CH$_{3}$C(C)OH* dissociation to CH$_{3}$C(C)O* + H* at the (0001) surface of ruthenium | RPBE//rev-vdW-DF2 (remark: not checked against measurements) | reaction energy with each species adsorbed separately: 0.01 eV